DFT results

Formula & Case & Functional & Remark & Result \\
\hline
silicon–hydrogen bond cleavage in SiF3-H by HF under aqueous conditions & associative pathway, 3 additional explicit waters, etchant concentration 1 mol/L & DLPNO-CCSD(T)/CBS//B3LYP-D4 plus ωB97M-V/SMD solvation & this method missed its lab check & free energy of the pre-reaction complex with respect to the isolated reactants at 25 °C 31.3 kJ/mol; Gibbs free energy of the first intermediate (adduct) relative to the separated reactants at 25 °C 7.2 kJ/mol; ΔG(separated reactants → transition state 2) for forming the Si–O bond at 25 °C 35.6 kJ/mol; G_rel of intermediate 2 (adduct, 25 °C, reference: reactants at infinite separation) 33.5 kJ/mol; Gibbs energy of the third transition state relative to the separated reactants (Si-H breaks and H transfer, 25 °C) 59.6 kJ/mol; free energy of the product complex with respect to the isolated reactants at 25 °C -76.9 kJ/mol \\
aqueous cleavage of the Si-H bond of SiH(SiH3)2-H (a cluster model of silicon) by HF2⁻ with NH4⁺ & with 3 extra water molecules treated explicitly, 1 mol L⁻¹ preassembled etchant, via an associative pathway & PBE0-D3(BJ)/SMD//B3LYP-D4 & this method missed its lab check & free energy of the pre-reaction complex with respect to the isolated reactants at 25 °C 29.8 kJ/mol; first transition-state Gibbs energy referenced to infinitely separated reactants (silicon–fluorine bond formation and 2 hydrogen transfers, 25 °C) 73.4 kJ/mol; G_rel of the intermediate (adduct, 25 °C, separated reactants as reference) 68.2 kJ/mol; Gibbs free energy of TS2 (Si–H bond cleavage with H transfer) relative to the separated reactants at 25 °C 83.1 kJ/mol; free energy of the product complex with respect to the isolated reactants at 25 °C -20.5 kJ/mol \\
aqueous Si(OH)3-OSiH3 + H3PO4 + H3O⁺ reaction (Si–O cleavage, SiO2 cluster model) & with 3 extra water molecules treated explicitly, 1 mol L⁻¹ preassembled etchant, via an associative pathway & r2SCAN-D4/SMD//B3LYP-D4 & this method missed its lab check & free energy of the pre-reaction complex with respect to the isolated reactants at 25 °C 6.2 kJ/mol; first transition-state Gibbs energy referenced to infinitely separated reactants (silicon–oxygen bond formation and 2 hydrogen transfers, 25 °C) 56.0 kJ/mol; Gibbs free energy of the first intermediate (adduct) relative to the separated reactants at 25 °C 44.8 kJ/mol; G_rel of the 2nd TS (H transfer, 25 °C, reference: reactants at infinite separation) 62.8 kJ/mol; G_rel of intermediate 2 (adduct, 25 °C, reference: reactants at infinite separation) 57.5 kJ/mol; relative Gibbs energy of TS3 (Si-O scission and H transfer, 25 °C, separated reactants = 0) 60.5 kJ/mol \\
the aqueous cleavage of the Ti-N bond of Ti(OH)3-NHTi(OH)3 (a cluster model of the oxidised surface of a nitride of Ti) by F⁻ & 3 further explicit waters, etchant at 1 mol/L, a path on which the metal first binds the new group & PBE0-D3(BJ)/SMD//B3LYP-D4 & this method missed its lab check; includes the metal's uptake of water; the metal may hold too few waters; forms with a further bridge, which can be much lower, were left out & free energy of the pre-reaction complex with respect to the isolated reactants at 25 °C -10.9 kJ/mol; ΔG of TS1 for Ti-F bond formation at 25 °C with respect to the separate reactants 1.9 kJ/mol; ΔG of the intermediate vs. separated reactants (bond intact, new ligand other than H2O on the metal, 25 °C) -37.6 kJ/mol; Gibbs free energy of TS2 (Ti–N bond cleavage) relative to the separated reactants at 25 °C -16.1 kJ/mol; free energy of the product complex with respect to the isolated reactants at 25 °C -77.7 kJ/mol \\
aqueous cleavage of the Si-O bond of Si(OSiH3)2(CH3)-OSiH3 (a cluster model of a low-k organosilicate) by water (helped by H2PO4⁻) & associative pathway, 3 additional explicit waters, etchant concentration 1 mol/L & PBE0-D3(BJ)/SMD//B3LYP-D4 & this method missed its lab check & free energy of the pre-reaction complex with respect to the isolated reactants at 25 °C 23.8 kJ/mol; ΔG of TS1 for Si-O bond formation at 25 °C with respect to the separate reactants 84.5 kJ/mol; Gibbs free energy of the first intermediate (adduct) relative to the separated reactants at 25 °C 76.5 kJ/mol; G_rel of intermediate 2 (adduct, 25 °C, reference: reactants at infinite separation) 81.1 kJ/mol; relative Gibbs energy of TS3 (Si-O scission and H transfer, 25 °C, separated reactants = 0) 82.3 kJ/mol; free energy of the product complex with respect to the isolated reactants at 25 °C 24.3 kJ/mol \\
Si–Si bond scission by HF2⁻ in water for the silicon model cluster Si(OH)3–SiH3 & associative pathway, 2 additional explicit waters, etchant concentration 1 mol/L & LC-ωPBE-D3(BJ)/SMD//B3LYP-D4 & this method missed its lab check & free energy of the pre-reaction complex with respect to the isolated reactants at 25 °C 9.0 kJ/mol; ΔG of TS1 for Si-F bond formation at 25 °C with respect to the separate reactants 54.0 kJ/mol; G_rel of the intermediate (adduct, 25 °C, separated reactants as reference) 30.9 kJ/mol; G_TS2 − ΣG(isolated reactants) at 25 °C (cleavage of the Si–Si bond and transfer of H) 73.5 kJ/mol; free energy of the product complex with respect to the isolated reactants at 25 °C -95.8 kJ/mol \\
aqueous cleavage of the In-O bond of In(OH)2(H2O)-OSi(OH)3 (a cluster model of a silicate of In) by acid hydrolysis with H3O⁺ & extra explicit H2O: 3, etchant: 1 mol/L, reaction type: hydrolysis & PBE0-D3(BJ)/SMD//B3LYP-D4 & this method missed its lab check; includes the metal's uptake of water; the metal may hold too few waters; forms with a further bridge, which can be much lower, were left out & free energy of the pre-reaction complex with respect to the isolated reactants at 25 °C -47.2 kJ/mol; transition-state Gibbs energy with respect to the separated reactants (In–O scission, 25 °C) -10.5 kJ/mol; free energy of the product complex with respect to the isolated reactants at 25 °C -23.9 kJ/mol \\
the aqueous cleavage of the Si-H bond of SiH-H on an edge of a ten-atom cage cut from silicon and capped with H, as on a (100) face (a cluster model of silicon) by HF2⁻ & 3 further explicit waters, etchant at 1 mol/L, associative path & LC-ωPBE-D3(BJ)/SMD//B3LYP-D4 & this method missed its lab check & free energy of the pre-reaction complex with respect to the isolated reactants at 25 °C 29.8 kJ/mol; G_rel of the intermediate (adduct, 25 °C, separated reactants as reference) 66.2 kJ/mol; Gibbs free energy of TS2 (Si–H bond cleavage with H transfer) relative to the separated reactants at 25 °C 85.0 kJ/mol; free energy of the product complex with respect to the isolated reactants at 25 °C -32.2 kJ/mol \\
aqueous SiH(NH2)2-NHSiH3 + H2O reaction (Si–N cleavage, cluster model of hydrogen-rich nitride or polysilazane) & 3 additional explicit water molecules, pure water, associative mechanism & DLPNO-CCSD(T)/CBS//B3LYP-D4 plus ωB97M-V/SMD solvation & this method missed its lab check & free energy of the pre-reaction complex with respect to the isolated reactants at 25 °C 17.2 kJ/mol; ΔG of TS1 for Si-O bond formation at 25 °C with respect to the separate reactants 83.1 kJ/mol; Gibbs free energy of the first intermediate (adduct) relative to the separated reactants at 25 °C -11.5 kJ/mol; G_rel of the 2nd TS (H transfer, 25 °C, reference: reactants at infinite separation) 28.5 kJ/mol; G_rel of intermediate 2 (adduct, 25 °C, reference: reactants at infinite separation) 29.8 kJ/mol; ΔG(separated reactants → adduct IM3) at 25 °C 12.3 kJ/mol \\
Si-Si oxidation step for Si in NH3/H2O2/H2O solution (cluster model: Si(SiH3)(OH)2-SiH3) & extra explicit H2O: 3, etchant: 1 M and preassociated, oxidation: multistep & ωB97M-V/SMD//B3LYP-D4 & this method missed its lab check & free energy of the pre-reaction complex with respect to the isolated reactants at 25 °C 17.2 kJ/mol; ΔG of TS1 for Si-O bond formation at 25 °C with respect to the separate reactants 50.4 kJ/mol; G_rel of the intermediate (adduct, 25 °C, separated reactants as reference) 24.7 kJ/mol; Gibbs energy at 25 °C of the second activated complex (formation of Si–O, scission of Si–Si and O–O, transfer of hydrogen) taking the separated reactants as zero 43.6 kJ/mol; free energy of the product complex with respect to the isolated reactants at 25 °C -531.5 kJ/mol \\
the aqueous cleavage of the Si-C bond of Si(OH)3-CH2SiH3 (a cluster model of SiC or SiCO) by OH⁻ & 3 further explicit waters, etchant at 1 mol/L, associative path & LC-ωPBE-D3(BJ)/SMD//B3LYP-D4 & this method missed its lab check & free energy of the pre-reaction complex with respect to the isolated reactants at 25 °C -1.8 kJ/mol; ΔG of TS1 for Si-O bond formation at 25 °C with respect to the separate reactants 54.0 kJ/mol; G_rel of the intermediate (adduct, 25 °C, separated reactants as reference) 37.5 kJ/mol; free energy of the second transition state (Si–C bond breaking and hydrogen transfer) relative to the isolated reactants at 25 °C 108.9 kJ/mol; free energy of the product complex with respect to the isolated reactants at 25 °C -84.5 kJ/mol \\
the aqueous oxidation of the Si-Si bond of SiH-Si across the dimer of a nine-atom cage cut from Si(100) and capped with H (a cluster model of silicon) by H2O2 & 3 further explicit waters, etchant at 1 mol/L, multistep oxidation & ωB97M-V/SMD//B3LYP-D4 & this method missed its lab check & free energy of the pre-reaction complex with respect to the isolated reactants at 25 °C 24.4 kJ/mol; Gibbs energy change on forming the intermediate (bond not yet broken) from the isolated reactants at 25 °C 110.3 kJ/mol; relative Gibbs energy of TS2 at 25 °C (forming Si–O, breaking Si–Si and O–O, separated reactants = 0) 120.2 kJ/mol; free energy of the product complex with respect to the isolated reactants at 25 °C -447.2 kJ/mol \\
Ga–O hydrolysis (cluster: GaF2(H2O)-OGa(OH)2(H2O), model for: Ga2O3, reagent and solvent: water) & model with 3 extra explicit waters, bond hydrolysis in pure water & ωB97M-V/C-PCM//B3LYP-D4 & this method missed its lab check; includes the metal's uptake of water; the metal may hold too few waters; forms with a further bridge, which can be much lower, were left out & free energy of the pre-reaction complex with respect to the isolated reactants at 25 °C -38.8 kJ/mol; transition-state Gibbs energy with respect to the separated reactants (Ga–O scission, 25 °C) 2.6 kJ/mol; free energy of the product complex with respect to the isolated reactants at 25 °C -15.0 kJ/mol \\
the aqueous cleavage of the Zr-O bond of Zr(OH)3-OZr(OH)3 (a cluster model of ZrO2) by H2O2 (keeping its O-O bond) & 3 further explicit waters, etchant at 1 mol/L, a path on which the metal first binds the new group & ωB97M-V/C-PCM//B3LYP-D4 & this method missed its lab check; includes the metal's uptake of water; the metal may hold too few waters; forms with a further bridge, which can be much lower, were left out & free energy of the pre-reaction complex with respect to the isolated reactants at 25 °C -65.3 kJ/mol; ΔG of TS1 for Zr-O bond formation at 25 °C with respect to the separate reactants -56.6 kJ/mol; free energy of intermediate 1 (bond not yet cleaved, new ligand other than water bound to the metal) at 25 °C with respect to the separated reactants -93.3 kJ/mol; G_rel of the 2nd TS (H transfer, 25 °C, reference: reactants at infinite separation) -90.9 kJ/mol; ΔG of the second intermediate vs. separated reactants (bond intact, new ligand other than H2O on the metal, 25 °C) -119.1 kJ/mol; Gibbs free energy at 25 °C of the 3rd activated complex (Zr-O bond making plus 3 hydrogen transfers) minus that of the isolated reactants -84.3 kJ/mol \\
the aqueous cleavage of the Si-Cl bond of SiCl2(OH)-Cl by F⁻ & 3 further explicit waters, etchant at 1 mol/L, associative path & r2SCAN-D4/SMD//B3LYP-D4 & this method missed its lab check & free energy of the pre-reaction complex with respect to the isolated reactants at 25 °C -0.8 kJ/mol; ΔG of TS1 for Si-F bond formation at 25 °C with respect to the separate reactants 32.8 kJ/mol; G_rel of the intermediate (adduct, 25 °C, separated reactants as reference) -35.4 kJ/mol; Gibbs free energy of TS2 (Si–Cl bond cleavage) relative to the separated reactants at 25 °C -33.7 kJ/mol; free energy of the product complex with respect to the isolated reactants at 25 °C -69.7 kJ/mol \\
wet-etch step in which HCl in water breaks the Si-O bond of the SiO2 cluster model Si(OH)F2-OSiH3 & with 3 extra water molecules treated explicitly, 1 mol L⁻¹ preassembled etchant, via an associative pathway & DLPNO-CCSD(T)/CBS//B3LYP-D4 plus ωB97M-V/SMD solvation & this method missed its lab check & free energy of the pre-reaction complex with respect to the isolated reactants at 25 °C 19.4 kJ/mol; ΔG of TS1 for Si-Cl bond formation at 25 °C with respect to the separate reactants 56.2 kJ/mol; G_rel of the intermediate (adduct, 25 °C, separated reactants as reference) 54.3 kJ/mol; ΔG(TS2, Si–O cleavage + H transfer) vs. separated reactants at 25 °C 84.5 kJ/mol; free energy of the product complex with respect to the isolated reactants at 25 °C 61.1 kJ/mol \\
acid hydrolysis of the Si–N bond in the silicon nitride cluster model Si(NHSiH3)3-NH2 by H3O⁺ in aqueous solution & associative pathway, 3 additional explicit waters, etchant concentration 1 mol/L & DLPNO-CCSD(T)/CBS//B3LYP-D4 plus ωB97M-V/SMD solvation & this method missed its lab check & free energy of the pre-reaction complex with respect to the isolated reactants at 25 °C -16.1 kJ/mol; ΔG of TS1 for Si-O bond formation at 25 °C with respect to the separate reactants 19.4 kJ/mol; G_rel of the intermediate (adduct, 25 °C, separated reactants as reference) 3.9 kJ/mol; ΔG(TS2, Si–N cleavage + H transfer) vs. separated reactants at 25 °C 23.3 kJ/mol; free energy of the product complex with respect to the isolated reactants at 25 °C -71.5 kJ/mol \\
aqueous cleavage of the In-O bond of In(OH)2(H2O)-OGa(OH)2(H2O) (a cluster model of an oxide of In, Ga, Zn or Sn, such as IGZO or ITO) by HF & 3 extra explicit H2O, [etchant] = 1 M, incoming ligand coordinates to the metal first & ωB97M-V/C-PCM//B3LYP-D4 & this method missed its lab check; includes the metal's uptake of water; the metal may hold too few waters; forms with a further bridge, which can be much lower, were left out & free energy of the pre-reaction complex with respect to the isolated reactants at 25 °C -80.1 kJ/mol; ΔG‡ of the first step (concerted In–F formation and In–O cleavage) measured from the separated reactants at 25 °C -48.6 kJ/mol; ΔG of the intermediate vs. separated reactants (bond intact, new ligand other than H2O on the metal, 25 °C) -95.8 kJ/mol; Gibbs free energy of TS2 (In–O bond cleavage) relative to the separated reactants at 25 °C -42.6 kJ/mol; free energy of the product complex with respect to the isolated reactants at 25 °C -67.3 kJ/mol \\
aqueous-phase reaction of water with SiH(OH)2–OSiH3 (hydrogen silsesquioxane cluster model) that breaks the Si–O bond & 3 additional explicit water molecules, pure water, associative mechanism & DLPNO-CCSD(T)/CBS//B3LYP-D4 plus ωB97M-V/SMD solvation & this method missed its lab check & free energy of the pre-reaction complex with respect to the isolated reactants at 25 °C 15.6 kJ/mol; G_rel of the intermediate (adduct, 25 °C, separated reactants as reference) 90.9 kJ/mol; free energy of the product complex with respect to the isolated reactants at 25 °C 25.8 kJ/mol \\
F⁻-induced Si–N bond scission in Si(NHSiH3)(NH2)2-NH2 (a cluster representing silicon nitride) in water & associative pathway, 3 additional explicit waters, etchant concentration 1 mol/L & LC-ωPBE-D3(BJ)/SMD//B3LYP-D4 & this method missed its lab check & free energy of the pre-reaction complex with respect to the isolated reactants at 25 °C 27.7 kJ/mol; ΔG of TS1 for Si-F bond formation at 25 °C with respect to the separate reactants 75.7 kJ/mol; Gibbs free energy of the first intermediate (adduct) relative to the separated reactants at 25 °C 48.6 kJ/mol; G_rel of the 2nd TS (H transfer, 25 °C, reference: reactants at infinite separation) 50.9 kJ/mol; G_rel of intermediate 2 (adduct, 25 °C, reference: reactants at infinite separation) 40.7 kJ/mol; Gibbs energy ΔG of the Si–N bond-breaking transition state TS3 at 25 °C referenced to infinitely separated reactants 65.4 kJ/mol \\
the aqueous oxidation of the Si-Si bond of SiH2-SiH2 in the ring SiH2(SiH2)3 (a cluster model of amorphous silicon) by peracetic acid & 3 further explicit waters, etchant at 1 mol/L, multistep oxidation & LC-ωPBE-D3(BJ)/SMD//B3LYP-D4 & this method missed its lab check & free energy of the pre-reaction complex with respect to the isolated reactants at 25 °C 25.0 kJ/mol; Gibbs energy change on forming the intermediate (bond not yet broken) from the isolated reactants at 25 °C 87.7 kJ/mol; Gibbs free energy of TS2 (Si–O bond formation, Si–Si and O–O bond cleavage, 2 H transfers) relative to the separated reactants at 25 °C 110.7 kJ/mol; free energy of the product complex with respect to the isolated reactants at 25 °C -502.6 kJ/mol \\
the aqueous cleavage of the Ge-O bond of Ge(OH)3-OGe(OH)3 (a cluster model of GeO2) by HCl & 3 further explicit waters, etchant at 1 mol/L, its parts already together, associative path & ωB97M-V/C-PCM//B3LYP-D4 & this method missed its lab check & free energy of the pre-reaction complex with respect to the isolated reactants at 25 °C 13.1 kJ/mol; Gibbs free energy of the first intermediate (adduct) relative to the separated reactants at 25 °C 20.2 kJ/mol; G_rel of intermediate 2 (adduct, 25 °C, reference: reactants at infinite separation) 6.1 kJ/mol; Gibbs energy ΔG of the Ge–O bond-breaking transition state TS3 at 25 °C referenced to infinitely separated reactants 16.2 kJ/mol; free energy of the product complex with respect to the isolated reactants at 25 °C 7.7 kJ/mol \\
the aqueous cleavage of the Si-Si bond of Si(AsH2)(SiH3)(OH)-SiH3 (a cluster model of silicon with arsenic) by water & 3 further explicit waters, in pure water, direct path with no adduct & r2SCAN-D4/SMD//B3LYP-D4 & this method missed its lab check & free energy of the pre-reaction complex with respect to the isolated reactants at 25 °C 9.7 kJ/mol; Gibbs energy of activation Δ‡G at 25 °C for step 1 (silicon–oxygen bond formation, silicon–silicon bond cleavage and hydrogen transfer) referenced to the separated reactants 105.9 kJ/mol; intermediate free energy referenced to the free reactants (bond broken, entering group bonded to the centre, 25 °C) 84.5 kJ/mol; free energy of the product complex with respect to the isolated reactants at 25 °C -71.4 kJ/mol \\
aqueous Si(CH2SiH3)(OH)2-NHSiH3 + OH⁻ reaction (Si–N cleavage, SiCN cluster model) & associative pathway, 3 additional explicit waters, etchant concentration 1 mol/L & LC-ωPBE-D3(BJ)/SMD//B3LYP-D4 & this method missed its lab check & free energy of the pre-reaction complex with respect to the isolated reactants at 25 °C -6.9 kJ/mol; ΔG of TS1 for Si-O bond formation at 25 °C with respect to the separate reactants 60.7 kJ/mol; G_rel of the intermediate (adduct, 25 °C, separated reactants as reference) 35.5 kJ/mol; ΔG(TS2, Si–N cleavage + H transfer) vs. separated reactants at 25 °C 67.2 kJ/mol; free energy of the product complex with respect to the isolated reactants at 25 °C -34.7 kJ/mol \\